B3LYP-D4/C-PCM with no outer waters predicts that aqueous [Ta(CH3O3S)(OH)4(H2O)] (distorted octahedral, singlet, ligand bound by 1 sulfuryl O; ligand, in any protonation state: methanesulfonate) has a bond length from Ta to the ligand's sulfuryl O of 2.164 Å, a shortest Ta–OH bond length of 1.912 Å, a longest Ta–O(hydroxo) distance of 1.940 Å and a r(Ta–O_water) of 2.272 Å.